formula, symmetry, system, theory, result
zinc-blende MgSe, F-43m, -1.2% biaxial strain in the (001) plane, PET-OMAD-S (machine-learned potential), mean lattice thermal conductivity at 300 K 11.89 W/(m K); lattice thermal conductivity across the c axis at 300 K 11.89 W/(m K); lattice thermal conductivity along the c axis at 300 K 11.88 W/(m K); mean lattice thermal conductivity at 300 K with a single isotope of each element 12.46 W/(m K)
BSeCl, Amm2, +1% uniaxial strain along [010], r2SCAN+D3(BJ), lowest optical phonon at the zone centre (negative if imaginary) 63.34 cm⁻¹